We ran r²SCAN on HSE06 geometries on a vacancy of B in h-BN (P63/mmc) (at the measured lattice, charge 0, spin 1/2, about C2v symmetry, nucleus: B with 3 N at 1.44 to 1.45 Å, 3.72 Å from the atom with the most spin, mean of 2 alike) (remark: may be spin-contaminated) and found that its boron-11 quadrupole coupling constant (QCC) is 3.72 MHz and its site spin magnetisation (Voronoi-cell integration) is 0.008 electrons.